With GGA-PBEsol, we obtain for Hf2O8SiTi [I-4m2] (remark: doubtful: it includes the strain energy of another functional's geometry) a ΔE_mix vs. I41/amd HfSiO4 and I41/amd HfTiO4 of 8.456 meV/atom.